Relaxed structures from a DFT study of Pd at the (20-21)[1-210] symmetric tilt grain boundary in hcp Ru

They can include metastable forms and reference structures, such as a clean host or a free molecule. Learned potentials proposed many of the starting structures, and made any amorphous part.

A slab (PdRu131), relaxed in r2SCAN with the first 18 atoms held:
132
Lattice="8.1123 0 0 -4.0562 8.8405 0 0 0 36.81" pbc="T T F"
Ru -2.703 6.355 17.641
Ru 0.001 6.355 17.641
Ru 2.705 6.355 17.641
Ru -1.351 4.115 17.792
Ru 1.353 4.115 17.792
Ru 4.057 4.115 17.792
Ru 1.353 1.653 18.969
Ru 4.057 1.653 18.969
Ru 6.761 1.653 18.969
Ru -1.351 8.226 18.97
Ru 1.353 8.226 18.97
Ru 4.057 8.226 18.97
Ru -1.351 4.113 20.148
Ru 1.353 4.113 20.148
Ru 4.057 4.113 20.148
Ru -2.703 6.352 20.296
Ru 0.001 6.352 20.296
Ru 2.705 6.352 20.296
Ru 0.001 0.587 6.501
Ru 2.705 0.587 6.501
Ru 5.409 0.587 6.501
Ru -2.705 7.214 6.693
Ru -0.001 7.214 6.693
Ru 2.703 7.214 6.693
Ru 0.003 4.705 7.567
Ru 2.707 4.705 7.567
Ru 5.411 4.705 7.567
Ru 1.356 2.484 7.72
Ru 4.06 2.484 7.72
Ru 6.764 2.484 7.72
Ru -2.703 8.817 8.639
Ru 0.001 8.817 8.639
Ru 2.705 8.817 8.639
Ru -1.353 6.576 8.837
Ru 1.351 6.576 8.837
Ru 4.055 6.576 8.837
Ru -1.351 4.127 9.762
Ru 1.353 4.127 9.762
Ru 4.057 4.127 9.762
Ru 0.001 1.858 9.945
Ru 2.705 1.858 9.945
Ru 5.409 1.858 9.945
Ru -1.351 8.22 10.923
Ru 1.354 8.22 10.923
Ru 4.058 8.22 10.923
Ru -2.703 5.954 11.105
Ru 0.001 5.954 11.105
Ru 2.705 5.954 11.105
Ru 0.002 3.483 12.048
Ru 2.706 3.483 12.048
Ru 5.41 3.483 12.048
Ru 1.352 1.229 12.227
Ru 4.056 1.229 12.227
Ru 6.76 1.229 12.227
Ru -2.703 7.608 13.176
Ru 0.001 7.608 13.176
Ru 2.705 7.608 13.176
Ru -1.354 5.347 13.356
Ru 1.35 5.347 13.356
Ru 4.055 5.347 13.356
Ru 1.353 2.862 14.298
Ru 4.058 2.862 14.298
Ru 6.762 2.862 14.298
Ru 0 0.612 14.486
Ru 2.704 0.613 14.487
Ru 5.408 0.613 14.487
Ru -1.352 6.995 15.448
Ru 1.352 6.995 15.449
Ru 4.056 6.995 15.448
Ru 0.001 4.711 15.583
Ru 2.705 4.711 15.584
Ru 5.409 4.711 15.584
Ru 0.001 2.249 16.598
Ru 2.705 2.249 16.599
Ru 5.409 2.249 16.599
Ru 1.351 0.005 16.762
Ru 4.055 0.005 16.762
Ru 6.759 0.005 16.762
Ru 1.351 0.006 21.171
Ru 4.055 0.005 21.169
Ru 6.759 0.006 21.17
Ru 0 2.251 21.344
Ru 2.703 2.251 21.346
Ru 5.409 2.251 21.345
Ru 0.001 4.719 22.356
Ru 2.705 4.72 22.358
Ru 5.409 4.72 22.358
Ru -1.352 6.998 22.49
Ru 1.352 6.998 22.49
Ru 4.056 6.998 22.491
Ru 0 0.613 23.45
Ru 2.704 0.613 23.453
Ru 5.407 0.613 23.453
Ru 1.355 2.866 23.626
Ru 4.057 2.864 23.621
Ru 6.759 2.866 23.626
Ru 4.055 5.345 24.589
Ru -1.352 5.354 24.588
Ru 1.349 5.354 24.588
Ru -2.704 7.606 24.766
Ru 0.001 7.607 24.77
Ru 2.706 7.606 24.766
Ru 1.35 1.229 25.695
Ru 4.056 1.237 25.693
Ru 6.761 1.229 25.695
Ru 0 3.5 25.885
Ru 2.695 3.505 25.896
Ru 5.418 3.505 25.896
Ru -2.698 5.977 26.869
Ru 0 5.966 26.879
Ru 2.698 5.977 26.869
Ru -1.351 8.244 27.037
Ru 1.353 8.244 27.038
Ru 4.057 8.246 27.043
Ru -0.001 1.858 27.963
Ru 2.698 1.853 27.965
Ru 5.412 1.853 27.964
Ru -1.353 4.087 28.153
Ru 1.354 4.087 28.152
Ru 4.057 4.089 28.165
Ru -1.374 6.625 29.085
Ru 1.377 6.625 29.086
Ru 4.059 6.618 29.084
Ru -2.697 8.837 29.237
Ru 0.003 8.818 29.231
Ru 2.703 8.836 29.237
Ru 1.351 2.477 30.114
Ru 4.055 2.469 30.105
Ru 6.756 2.478 30.115
Ru 2.742 4.687 30.293
Ru 5.37 4.688 30.295
Pd 0 4.76 30.441

A slab (PdRu131), relaxed in r2SCAN with the first 18 atoms held:
132
Lattice="8.1123 0 0 -4.0562 8.8405 0 0 0 36.81" pbc="T T F"
Ru -2.703 6.355 17.641
Ru 0.001 6.355 17.641
Ru 2.705 6.355 17.641
Ru -1.351 4.115 17.792
Ru 1.353 4.115 17.792
Ru 4.057 4.115 17.792
Ru 1.353 1.653 18.969
Ru 4.057 1.653 18.969
Ru 6.761 1.653 18.969
Ru -1.351 8.226 18.97
Ru 1.353 8.226 18.97
Ru 4.057 8.226 18.97
Ru -1.351 4.113 20.148
Ru 1.353 4.113 20.148
Ru 4.057 4.113 20.148
Ru -2.703 6.352 20.296
Ru 0.001 6.352 20.296
Ru 2.705 6.352 20.296
Ru 0.001 0.612 6.51
Ru 2.681 0.619 6.517
Ru 5.432 0.616 6.517
Pd -0.001 7.114 6.526
Ru -2.743 7.231 6.704
Ru 2.743 7.231 6.703
Ru 0.003 4.671 7.577
Ru 2.7 4.728 7.572
Ru 5.416 4.727 7.572
Ru 1.358 2.488 7.716
Ru 4.059 2.497 7.721
Ru 6.76 2.488 7.715
Ru 0 8.837 8.616
Ru -2.694 8.829 8.652
Ru 2.695 8.829 8.652
Ru 4.055 6.591 8.843
Ru -1.359 6.581 8.856
Ru 1.357 6.582 8.857
Ru -1.352 4.125 9.764
Ru 1.353 4.125 9.765
Ru 4.057 4.136 9.769
Ru 2.713 1.86 9.941
Ru 5.4 1.86 9.942
Ru 0 1.862 9.956
Ru -1.348 8.231 10.927
Ru 1.35 8.23 10.928
Ru 4.057 8.229 10.932
Ru -2.693 5.967 11.095
Ru 0 5.963 11.101
Ru 2.694 5.967 11.095
Ru 2.707 3.494 12.045
Ru 5.408 3.494 12.045
Ru 0.002 3.489 12.052
Ru 1.353 1.236 12.227
Ru 4.055 1.233 12.231
Ru 6.758 1.236 12.227
Ru -2.703 7.612 13.172
Ru 0.001 7.611 13.18
Ru 2.704 7.612 13.173
Ru -1.355 5.351 13.358
Ru 1.351 5.351 13.358
Ru 4.054 5.351 13.36
Ru 1.353 2.866 14.3
Ru 4.057 2.867 14.3
Ru 6.761 2.867 14.3
Ru 0 0.616 14.488
Ru 2.705 0.617 14.488
Ru 5.408 0.617 14.488
Ru -1.352 6.998 15.45
Ru 1.352 6.998 15.45
Ru 4.056 6.997 15.449
Ru 0.001 4.715 15.582
Ru 2.704 4.715 15.582
Ru 5.41 4.715 15.582
Ru 0 2.251 16.597
Ru 2.705 2.252 16.598
Ru 5.408 2.251 16.598
Ru 1.351 0.008 16.762
Ru 4.055 0.007 16.763
Ru 6.76 0.007 16.762
Ru 1.351 0.004 21.171
Ru 4.055 0.004 21.171
Ru 6.759 0.004 21.171
Ru 0 2.249 21.342
Ru 2.704 2.249 21.343
Ru 5.408 2.249 21.343
Ru 0.001 4.718 22.356
Ru 2.705 4.718 22.356
Ru 5.409 4.718 22.356
Ru -1.352 6.997 22.492
Ru 1.352 6.997 22.492
Ru 4.056 6.997 22.492
Ru -0.001 0.612 23.451
Ru 2.704 0.612 23.451
Ru 5.408 0.612 23.451
Ru 1.353 2.864 23.625
Ru 4.057 2.864 23.625
Ru 6.761 2.864 23.625
Ru -1.353 5.35 24.587
Ru 1.351 5.35 24.587
Ru 4.055 5.35 24.586
Ru -2.703 7.605 24.767
Ru 0.001 7.605 24.767
Ru 2.705 7.605 24.767
Ru 1.351 1.23 25.695
Ru 4.056 1.23 25.695
Ru 6.76 1.23 25.695
Ru 0 3.495 25.88
Ru 2.705 3.495 25.88
Ru 5.409 3.495 25.88
Ru -2.704 5.972 26.866
Ru 0 5.972 26.866
Ru 2.704 5.972 26.866
Ru -1.351 8.244 27.045
Ru 1.353 8.244 27.045
Ru 4.057 8.244 27.045
Ru -0.001 1.856 27.967
Ru 2.703 1.856 27.967
Ru 5.407 1.856 27.967
Ru -1.352 4.095 28.168
Ru 1.352 4.095 28.168
Ru 4.056 4.095 28.168
Ru -1.348 6.603 29.09
Ru 1.356 6.603 29.09
Ru 4.06 6.603 29.09
Ru -2.702 8.825 29.238
Ru 0.003 8.825 29.238
Ru 2.707 8.825 29.238
Ru 1.35 2.49 30.112
Ru 4.055 2.49 30.112
Ru 6.759 2.49 30.112
Ru 0 4.704 30.304
Ru 2.704 4.704 30.304
Ru 5.409 4.704 30.304

A slab (PdRu132), relaxed in r2SCAN with the first 18 atoms held:
133
Lattice="8.1123 0 0 -4.0562 8.8405 0 0 0 36.81" pbc="T T F"
Ru -2.703 6.355 17.641
Ru 0.001 6.355 17.641
Ru 2.705 6.355 17.641
Ru -1.351 4.115 17.792
Ru 1.353 4.115 17.792
Ru 4.057 4.115 17.792
Ru 1.353 1.653 18.969
Ru 4.057 1.653 18.969
Ru 6.761 1.653 18.969
Ru -1.351 8.226 18.97
Ru 1.353 8.226 18.97
Ru 4.057 8.226 18.97
Ru -1.351 4.113 20.148
Ru 1.353 4.113 20.148
Ru 4.057 4.113 20.148
Ru -2.703 6.352 20.296
Ru 0.001 6.352 20.296
Ru 2.705 6.352 20.296
Pd 0.005 3.033 5.515
Ru 0.001 0.59 6.489
Ru 2.705 0.611 6.485
Ru 5.409 0.612 6.486
Ru -2.708 7.242 6.692
Ru 0 7.243 6.689
Ru 2.705 7.242 6.692
Ru 0.002 4.722 7.57
Ru 2.706 4.723 7.559
Ru 5.409 4.723 7.558
Ru 1.364 2.495 7.732
Ru 4.059 2.494 7.73
Ru 6.754 2.496 7.731
Ru -2.702 8.836 8.643
Ru 0 8.828 8.64
Ru 2.704 8.837 8.642
Ru -1.349 6.582 8.831
Ru 1.347 6.582 8.831
Ru 4.055 6.591 8.835
Ru -1.357 4.136 9.765
Ru 1.358 4.136 9.765
Ru 4.057 4.142 9.761
Ru 0 1.867 9.957
Ru 2.71 1.866 9.951
Ru 5.403 1.866 9.951
Ru -1.351 8.229 10.923
Ru 1.353 8.23 10.923
Ru 4.057 8.231 10.922
Ru -2.704 5.964 11.104
Ru 0 5.963 11.105
Ru 2.705 5.965 11.104
Ru 0.001 3.49 12.049
Ru 2.705 3.49 12.049
Ru 5.41 3.49 12.049
Ru 1.351 1.236 12.228
Ru 4.055 1.234 12.241
Ru 6.76 1.237 12.228
Ru -2.703 7.615 13.175
Ru 0.001 7.612 13.176
Ru 2.705 7.614 13.175
Ru -1.354 5.354 13.355
Ru 1.35 5.354 13.355
Ru 4.054 5.353 13.355
Ru 1.353 2.868 14.298
Ru 4.057 2.869 14.302
Ru 6.761 2.868 14.298
Ru 0 0.617 14.489
Ru 2.706 0.617 14.488
Ru 5.406 0.617 14.487
Ru -1.352 6.998 15.449
Ru 1.352 6.998 15.449
Ru 4.056 6.999 15.449
Ru 0.001 4.715 15.583
Ru 2.705 4.715 15.583
Ru 5.409 4.715 15.583
Ru 0 2.252 16.599
Ru 2.704 2.251 16.599
Ru 5.409 2.251 16.599
Ru 1.35 0.007 16.763
Ru 4.055 0.007 16.762
Ru 6.76 0.007 16.763
Ru 1.351 0.005 21.171
Ru 4.055 0.005 21.171
Ru 6.759 0.005 21.171
Ru 0 2.249 21.343
Ru 2.704 2.249 21.343
Ru 5.408 2.249 21.343
Ru 0.001 4.718 22.356
Ru 2.705 4.718 22.356
Ru 5.409 4.718 22.356
Ru -1.352 6.998 22.491
Ru 1.352 6.998 22.491
Ru 4.056 6.998 22.491
Ru 0 0.612 23.451
Ru 2.704 0.612 23.451
Ru 5.408 0.612 23.451
Ru 1.353 2.864 23.625
Ru 4.057 2.864 23.625
Ru 6.761 2.864 23.625
Ru -1.353 5.351 24.586
Ru 1.351 5.351 24.586
Ru 4.055 5.351 24.586
Ru -2.703 7.605 24.767
Ru 0.001 7.605 24.767
Ru 2.705 7.605 24.767
Ru 1.352 1.231 25.695
Ru 4.056 1.231 25.695
Ru 6.76 1.231 25.695
Ru 0 3.495 25.88
Ru 2.704 3.495 25.88
Ru 5.409 3.495 25.88
Ru -2.704 5.972 26.866
Ru 0 5.972 26.866
Ru 2.704 5.972 26.866
Ru -1.351 8.244 27.045
Ru 1.353 8.244 27.045
Ru 4.057 8.244 27.045
Ru -0.001 1.856 27.967
Ru 2.703 1.856 27.967
Ru 5.407 1.856 27.967
Ru -1.352 4.096 28.168
Ru 1.352 4.096 28.168
Ru 4.056 4.096 28.168
Ru -1.348 6.604 29.09
Ru 1.356 6.604 29.09
Ru 4.06 6.604 29.09
Ru -2.702 8.826 29.238
Ru 0.003 8.826 29.238
Ru 2.707 8.826 29.238
Ru 1.35 2.49 30.112
Ru 4.054 2.49 30.112
Ru 6.759 2.49 30.112
Ru 0 4.704 30.304
Ru 2.704 4.704 30.304
Ru 5.409 4.704 30.304
